DFT results

gas-phase reaction Al(vinyl)3 → AlH(vinyl)2 + C2H2
functional: transition-state theory on PBE0-D3(BJ)
remark: not checked against measurements; the saddle lies below the separated products
log10 of the high-pressure rate constant in s⁻¹ (200 °C): -8.3
log10 of the high-pressure rate constant in s⁻¹ (300 °C): -4.3
log10 of the high-pressure rate constant in s⁻¹ (400 °C): -1.5

amorphous InGaZnO4, nearest metal to an H on metal at an O vacancy holding one H (charge -1; with two electrons trapped on metals)
functional: HSE06 on r2SCAN geometries
remark: such values missed their lab check, which had only other elements; a learned potential made the glass; most sites may ionize in a larger cell; some sites include a lasting rearrangement of the glass; most sites are probably less stable than at charge +1
size of the quadrupole coupling C_Q of ¹¹⁵In (mean over 13 sites where that is In): 300 MHz
size of the quadrupole coupling C_Q of ¹¹⁵In (lowest of 13 sites where that is In): 97 MHz
size of the quadrupole coupling C_Q of ¹¹⁵In (highest of 13 sites where that is In): 434 MHz
scatter (1σ) of the size of the quadrupole coupling C_Q of ¹¹⁵In (over 13 sites where that is In): 93 MHz
size of the quadrupole coupling C_Q of ¹¹⁵In (mean over the 5 sites where it's bonded to 4 O and 1 H): 292 MHz
size of the quadrupole coupling C_Q of ¹¹⁵In (mean over the 6 sites where it's bonded to 5 O and 1 H): 263 MHz

β-Si3N4(0001) with 6.0 OH and 6.0 NH per nm², surface Si atom (bonded to O and 3 N; 1.3 Å below the surface's top heavy atom; one of 9 alike)
functional: r2SCAN ΔSCF on r2SCAN+rVV10 geometries
remark: its lab check passed, but had no case like this; the surface is metastable, as it has a lower form
core-level Si 2p3/2 binding energy (from the vacuum level, calibrated to one measured line): 107.32 eV
core-level Si 2p3/2 binding-energy shift (relative to the substrate's own line): 0.23 eV
initial-state part of the Si 2p3/2 shift (relative to the substrate's own line): -0.14 eV
final-state (screening) part of the Si 2p3/2 shift (relative to the substrate's own line): 0.37 eV

Mo at the (11-22)[1-100] symmetric tilt grain boundary in hcp Ru, substituting for Ru 1.2 Å from the boundary plane, one solute atom per 0.95 nm²
functional: r²SCAN
remark: this method missed its lab check
segregation energy from a substitutional site in bulk Ru (negative if bound): -0.09 eV